## NpI4Cl in I4/m, No. 87
r2SCAN+rVV10 results
mean Bader basin volume (Np): 19.8 Å³
mean Bader basin volume (I): 48.4 Å³
mean Bader basin volume (Cl): 31.9 Å³